{"compound": "metal-insulator-metal stack of monoclinic (010) HfO2 with (001) TiN electrodes and an additional oxygen dose of 7.5 × 10¹⁴ atoms/cm²", "system": "added O atom (bonded to 5 Ti at 2.09 to 2.23 Å; 2.4 Å into the electrode from the electrode's outer plane) at interstitial O (2.4 Å into the electrode from the electrode's outer plane) in a stack", "method": "r2SCAN", "remark": "one small model of the interface; includes a wider rearrangement of the stack", "ground-state net Bader charge on the oxygen atom [e]": -1.41}
{"compound": "Si(001) with an overlayer of SiO2 (model 3)", "system": "Si vacancy with added H (charge -1; 3.0 Å into the Si from the interface; nearest its centre are H at 0.6 Å, Si at 1.7 Å and Si at 2.1 Å) in a stack", "method": "PBEsol on HSE06 geometries", "remark": "atoms' shifts narrowly missed their lab check; one small model of the interface; atoms move off their sites", "defect-induced Si 2p core-level binding energy shift (initial-state approximation, single atom at 3.9 Å from the defect centre, higher-valued of 2 groups there) [eV]": -0.08, "defect-induced initial-state O 1s core-level shift for one atom 4.1 Å from the defect center [eV]": -0.32, "initial-state Si 2p core-level shift (CLS) in binding energy due to the defect for a single atom at 4.2 Å from its centre (lower in value of 2 inequivalent sites there) [eV]": -0.36, "defect-induced Si 2p core-level binding energy shift (initial-state approximation, single atom at 4.2 Å from the defect centre, higher-valued of 2 groups there) [eV]": -0.30, "defect-induced initial-state Si 2p core-level shift for one atom 4.5 Å from the defect center [eV]": -0.32}
{"compound": "am-InGaZnO4 with a surface OH concentration of 6.9 per nm²", "system": "N atom (in C4H13N2OTi; bonded to 2 C and Ti) of the adsorbed product of the step O-Ti(NMe2)3* + H2O → O-Ti(NMe2)2(OH)* + HNMe2 (earlier: Ti(NMe2)4 binds at O-H and loses NMe2 as HNMe2), θ = 0.86 nm⁻²", "method": "r2SCAN+rVV10", "remark": "one small patch, and a learned potential made the glass; the surface is metastable, as it has a lower form; the product may have lower forms", "N–C bond length [Å]": 1.45, "N–Ti bond length [Å]": 1.88, "z coordinate relative to the highest non-hydrogen atom of the slab without adsorbate [Å]": 2.4}
{"compound": "near-interface oxygen vacancy in a-ZrO2/a-SiO2", "system": "0.6 Å from interface 2 in a-ZrO2, coordinated by 1 Si and 2 Zr", "method": "HISS", "remark": "one site in one model; one charge is only metastable; the glass itself may hold the carrier; the defect moves or rebonds away from this site; a nearby site is lower; a lower state of another sort isn't counted; a lower structure may be missing; the same calculation in HSE06 missed its lab check", "E(+2/+1) − EV, with EV of amorphous ZrO2 [eV]": 6.82}
{"compound": "TaN", "space_group": "P-6m2", "system": "interstitial Sn (Sn(i)) diffusion", "method": "r2SCAN", "remark": "not checked against measurements", "ΔE (true interstitial − most stable form, on a host atom's site) [eV]": 1.96}
{"compound": "RhSi", "space_group": "Pnma", "system": "Sb(Si) defect", "method": "optB86b-vdW on r2SCAN geometries", "remark": "not checked against measurements", "defect formation energy of dissolved Sb, chemical potentials fixed by bulk Sb and bulk Si [eV]": 1.37}
{"compound": "gaseous MnCp(CO)(SMe2)⁺", "system": "sextet, cation of: carbonyl(cyclopentadienyl)(dimethyl sulfide)manganese", "method": "ωB97X-D3(BJ)", "remark": "a ground state's spin is unsure", "Mn Hirshfeld charge [e]": 0.38, "charge on the Cp moiety from Hirshfeld population analysis [e]": 0.02, "Hirshfeld fragment charge of CO [e]": 0.21, "Hirshfeld charge on the dimethyl sulphide ligand [e]": 0.40, "Hirshfeld Nα − Nβ for the Mn atom": 4.53, "total Hirshfeld spin population of the C5H5 fragment": 0.29}
{"compound": "amorphous In-Zn oxide (In:Zn = 2:1)", "system": "Zn atom (bonded to 4 O; 2.62 Å from the defect) at interstitial H (charge +1; as a hydroxyl; nearest metals Zn at 2.4 Å, Zn at 2.5 Å, In at 2.6 Å, Zn at 2.6 Å and Zn at 3.0 Å)", "method": "r2SCAN", "remark": "such values missed their lab check; a learned potential made the glass", "⁶⁷Zn quadrupole coupling constant (C_Q) [MHz]": 25.3, "quadrupolar asymmetry": 0.34}
{"compound": "(Mg, Sn)-codoped w-GaN with Mg on 16.7% and Sn on 16.7% of cation sites", "system": "zero pressure, single Ga32Mg8Sn8N48 SQS realization, uniform (no nucleation or domain walls) switching through the layered hexagonal structure", "method": "PBEsol", "remark": "the same calculation in r2SCAN+rVV10 missed its lab check; real films switch at far lower fields", "theoretical intrinsic coercivity from the steepest slope of the polarization-reversal path, forward [MV/cm]": 31.2, "intrinsic coercive field for backward switching, from the steepest slope of the energy path [MV/cm]": 30.9}
{"compound": "Si(001) with an overlayer of Si4O5N2", "system": "Si atom (bonded to 1 H at 1.53 Å, 1 O at 1.64 Å and 2 Si at 2.35 to 2.38 Å; 2.2 Å from the defect's centre; 1.0 Å into the Si from the interface) at a regular Si-Si bond with added F (charge 0; spin moment 1 μB; 0.9 Å into the Si from the interface) in a stack", "method": "HSE06 ΔSCF", "remark": "atoms' shifts narrowly missed their lab check; one small model of the interface; the mean of any spin-split line; a bond of the stack has broken; the frozen core made Si's shifts 12% too large in test molecules", "Si 2p binding energy shift with respect to the average in the interior of defect-free silicon [eV]": 1.06}
{"compound": "a-Al2O3 between two Mo(110) contacts (6.2 extra O/nm²)", "system": "Mo atom (bonded to 1 H at 1.85 Å and 10 Mo at 2.62 to 3.16 Å; bonded to the added H; 2.0 Å into the electrode from the electrode's outer plane) at interstitial H (3.3 Å into the electrode from the electrode's outer plane) in a stack", "method": "LAK ΔSCF on r2SCAN geometries", "remark": "atoms' shifts narrowly missed their lab check; one small model of the interface; the stack has a lower, rebuilt form", "Mo 3d5/2 BE (vs. EF, calibrated to one measured line) [eV]": 228.14, "Mo 3d core-level shift relative to the mean binding energy inside the defect-free electrode [eV]": 0.02}
{"compound": "AuAl2", "space_group": "Fm-3m", "system": "Li(Au) defect", "method": "r2SCAN", "net Bader charge of lithium [e]": 0.78, "local magnetic moment on Li [Bohr magnetons]": 0, "relaxation volume [Å^3]": -1.8, "shortest lithium-aluminum distance [Å]": 2.57}
{"compound": "Cl-precovered Ru(0001) (5.9 Cl per nm²) with adsorbed (CH3)2NNH2", "system": "1.02 nm² of surface per periodic cell", "method": "rev-vdW-DF2", "shortest interfacial N–Ru bond, adsorbate N to surface Ru [Å]": 2.20, "d(C–N) in the adsorbate [Å]": 1.46, "internal N-N bond length of the adsorbate [Å]": 1.45}
{"compound": "baddeleyite-type HfO2", "system": "(Si(Hf) + Ta(Hf)) complex, charge 0, spin 1/2, about C1 symmetry, nucleus: Si with 3 O at 1.67 to 1.70 Å, part of the defect and with the most spin", "method": "HSE06", "remark": "the isotropic part lacks core polarization", "²⁹Si isotropic hyperfine coupling constant [MHz]": -1712, "²⁹Si anisotropic hyperfine parameter b (with A∥ = a + 2b) [MHz]": -59.8}
{"compound": "loss of one H atom from adsorbed CH3C(CH)NCCHN to the Co/Si-terminated CoSi2(110) surface, leaving CH2C(CH)NCCHN* and H*", "method": "rev-vdW-DF2", "length of the breaking C-H bond in the transition state [Å]": 1.55, "absolute value of the transition-state imaginary frequency, frozen slab [1/cm]": 862, "net Bader charge on the adsorbate in the activated complex [e]": -3.57, "ΔZPE‡ (forward) [eV]": -0.15}
{"compound": "initially unpassivated InP(110) with bromine adsorbed to an areal density of 2.7 atoms/nm²", "system": "removal of one surface atom as InBr(g), simulation cell with a 1.47 nm² cross-section parallel to the surface", "method": "RPBE//r2SCAN+rVV10", "remark": "not checked against measurements; a rebuilt layer, which a real surface needn't reach; an upper bound", "removal energy of the most easily removed site found, with surface species providing any ligands [eV]": 1.43}